Simulation summary

| Formula | Case | Method | Remark | ²⁷Al isotropic hyperfine coupling constant [MHz] | ²⁷Al dipolar hyperfine coupling b (A_∥ = a_iso + 2b) [MHz] |
|---|---|---|---|---|---|
| alpha-Al2O3 | copper–calcium defect pair (Cu(i)–Ca(Al)), charge +2, spin 1, about C1 symmetry, nucleus: Al with 6 O at 1.80 to 1.99 Å and 1 Cu at 2.27 Å, 2.27 Å from the atom with the most spin | r²SCAN on HSE06 geometries | the isotropic part lacks core polarization | -4.83 | 0.67 |
| AlN | zinc–calcium defect pair (Zn(Al)–Ca(Al)), charge -1, spin 1/2, about Cs symmetry, nucleus: Al with 4 N at 1.86 to 1.89 Å, 1.86 Å from the atom with the most spin, mean of 2 alike | DD-PBE0 on HSE06 geometries | the isotropic part lacks core polarization | -28.0 | 0.85 |